Compound & Space group & Method & Remark & Alloy formation energy referenced to the P63/mmc phases of strontium and magnesium [meV/atom] \\
\hline
Sr7Mg & P-6m2 & PBE & - & 38.25 \\
SrMg & Cmmm & PBE & doubtful: the cell and its end members may not have kept one structure & -55.27 \\